Calculated properties

MnCO₃ in P2/c
functional: r2SCAN+U
rms displacement at 298 K (Mn, a): 0.090 Å
rms displacement at 298 K (Mn, b): 0.089 Å
rms displacement at 298 K (Mn, c): 0.088 Å
rms displacement at 298 K (C, a): 0.085 Å
rms displacement at 298 K (C, b): 0.081 Å
rms displacement at 298 K (C, c): 0.085 Å

Mg2RuH4 in Cmcm
functional: r²SCAN
rms displacement at 298 K (H, a): 0.156 Å
rms displacement at 298 K (H, b): 0.152 Å
rms displacement at 298 K (H, c): 0.187 Å

NiPtIrO6 in P-31c
functional: r2SCAN+U
rms displacement at 298 K (O, c): 0.078 Å
rms displacement at 298 K (O, perpendicular to c): 0.071 Å

SnF₄ in I4/mmm
functional: r2SCAN+rVV10
rms displacement at 298 K (Sn, c): 0.093 Å
rms displacement at 298 K (Sn, perpendicular to c): 0.068 Å
rms displacement at 298 K (F, c): 0.118 Å
rms displacement at 298 K (F, perpendicular to c): 0.116 Å

Na₃TaF₈ in C2/c
functional: r²SCAN
rms displacement at 298 K (Na, a): 0.149 Å
rms displacement at 298 K (Na, b): 0.116 Å
rms displacement at 298 K (Na, c): 0.156 Å
rms displacement at 298 K (Ta, a): 0.093 Å
rms displacement at 298 K (Ta, b): 0.085 Å
rms displacement at 298 K (Ta, c): 0.094 Å

tetragonal CsAuCl₃ perovskite
functional: r2SCAN+rVV10
rms displacement at 298 K (Cs, c): 0.182 Å
rms displacement at 298 K (Cs, perpendicular to c): 0.175 Å
rms displacement at 298 K (Au, c): 0.121 Å
rms displacement at 298 K (Au, perpendicular to c): 0.128 Å
rms displacement at 298 K (Cl, c): 0.165 Å
rms displacement at 298 K (Cl, perpendicular to c): 0.167 Å

BiPdSbO₆ in P312
functional: r²SCAN
rms displacement at 298 K (O, c): 0.091 Å
rms displacement at 298 K (O, perpendicular to c): 0.083 Å

YSiF7 in P21
functional: r²SCAN
rms displacement at 298 K (Y, a): 0.068 Å
rms displacement at 298 K (Y, b): 0.074 Å
rms displacement at 298 K (Y, c): 0.066 Å
rms displacement at 298 K (Si, a): 0.069 Å
rms displacement at 298 K (Si, b): 0.072 Å
rms displacement at 298 K (Si, c): 0.065 Å

CsEuSiS₄ in P2₁2₁2₁
functional: r2SCAN+rVV10
rms displacement at 298 K (Cs, a): 0.213 Å
rms displacement at 298 K (Cs, b): 0.145 Å
rms displacement at 298 K (Cs, c): 0.128 Å
rms displacement at 298 K (Eu, a): 0.103 Å
rms displacement at 298 K (Eu, b): 0.110 Å
rms displacement at 298 K (Eu, c): 0.116 Å

Ba2Co(BO3)2 in C2/m
functional: r2SCAN+U
rms displacement at 298 K (B, a): 0.081 Å
rms displacement at 298 K (B, b): 0.077 Å
rms displacement at 298 K (B, c): 0.089 Å
rms displacement at 298 K (O, a): 0.088 Å
rms displacement at 298 K (O, b): 0.084 Å
rms displacement at 298 K (O, c): 0.123 Å

perovskite DyGaO₃
functional: r²SCAN
rms displacement at 298 K (Dy, a): 0.060 Å
rms displacement at 298 K (Dy, b): 0.066 Å
rms displacement at 298 K (Dy, c): 0.066 Å
rms displacement at 298 K (Ga, a): 0.060 Å
rms displacement at 298 K (Ga, b): 0.057 Å
rms displacement at 298 K (Ga, c): 0.059 Å

Sr₂PdSn₂O₈ in C2/m
functional: r²SCAN
rms displacement at 298 K (Sn, a): 0.074 Å
rms displacement at 298 K (Sn, b): 0.060 Å
rms displacement at 298 K (Sn, c): 0.067 Å
rms displacement at 298 K (O, a): 0.084 Å
rms displacement at 298 K (O, b): 0.081 Å
rms displacement at 298 K (O, c): 0.085 Å